| Crystal | Symmetry | System | Method | Remark | Result |
|---|---|---|---|---|---|
| OsSi (osmium silicide) | Pm-3m, #221 | freestanding [110]-oriented nanowire, 0.97 nm in diameter,, 24 atoms per repeat, as Os12Si12, 300 K, current along the wire, by projection on atomic spheres | DFT (r2SCAN) | - | share of the ballistic conductance (on the undercoordinated atoms) 90.0 % |
| Ni | Fm-3m | free-standing 2.94 nm thick (100) film, 17 atomic layers, 300 K, current along [011], by projection on atomic spheres | DFT (PBEsol) | - | share of the ballistic conductance (layer 1 from the top) 5.7 %; share of the ballistic conductance (layer 2 from the top) 5.6 %; share of the ballistic conductance (layer 3 from the top) 5.7 %; share of the ballistic conductance (layer 4 from the top) 6.1 %; share of the ballistic conductance (layer 5 from the top) 6.0 %; share of the ballistic conductance (layer 6 from the top) 5.9 % |
| PtAl intermetallic | P213, #198 | substrate-free layer, 4.88 nm thick, parallel to the (100) plane, 40 atomic layers, both faces Al/Pt-terminated and cut 0.92 Å above the next Al/Pt layer, 300 K, current along the more conductive in-plane <100> axis, by projection on atomic spheres | DFT (r2SCAN) | - | share of the ballistic conductance (layer 7 from the top, Al/Pt) 1.9 %; share of the ballistic conductance (layer 8 from the top, Al/Pt) 1.9 %; share of the ballistic conductance (layer 9 from the top, Al/Pt) 1.7 %; share of the ballistic conductance (layer 10 from the top, Al/Pt) 1.9 %; share of the ballistic conductance (layer 11 from the top, Al/Pt) 1.8 %; share of the ballistic conductance (layer 12 from the top, Al/Pt) 1.9 % |
| CoSi (cobalt silicide) | P213, #198 | substrate-free layer, 1.77 nm thick, parallel to the (111) plane, 28 atomic layers, unlike faces with the top one Co-terminated and cut 0.71 Å above the next Si layer, 300 K, current along [10-1], by projection on atomic spheres | DFT (r2SCAN) | magnetic here, unlike the bulk, perhaps spuriously; functionals differ widely on its moments | share of the ballistic conductance (layer 13 from the top, Co) 2.5 %; share of the ballistic conductance (layer 14 from the top, Si) 0.4 %; share of the ballistic conductance (layer 15 from the top, Co) 6.7 %; share of the ballistic conductance (layer 16 from the top, Si) 0.2 %; share of the ballistic conductance (layer 17 from the top, Co) 1.6 %; share of the ballistic conductance (layer 18 from the top, Si) 0.4 % |
| Al3Ti intermetallic | I4/mmm, #139 | substrate-free layer, 0.91 nm thick, parallel to the (112) plane, D022 structure, 4 atomic layers, 300 K, current along [11-1], by projection on atomic spheres | DFT (r2SCAN) | magnetic here, unlike the bulk, perhaps spuriously; functionals differ widely on its moments | share of the ballistic conductance (layer 1 from the top, Al/Ti) 30.8 %; share of the ballistic conductance (layer 2 from the top, Al/Ti) 19.2 % |
| Re | P63/mmc, #194 | substrate-free layer, 2.95 nm thick, parallel to the (10-11) plane, 28 atomic layers, both faces Re-terminated and cut 0.35 Å above the next layer, 300 K, current along [1-210], by projection on atomic spheres | DFT (r2SCAN) | - | share of the ballistic conductance (layer 13 from the top) 3.2 %; share of the ballistic conductance (layer 14 from the top) 3.1 % |
| PtAl2 intermetallic | Fm-3m, #225 | substrate-free layer, 0.79 nm thick, parallel to the (100) plane, 5 atomic layers, both faces Al-terminated, 300 K, current along [011], by projection on atomic spheres | DFT (r2SCAN) | - | share of the ballistic conductance (layer 1 from the top, Al) 15.7 %; share of the ballistic conductance (layer 2 from the top, Pt) 28.8 %; share of the ballistic conductance (layer 3 from the top, Al) 11.0 % |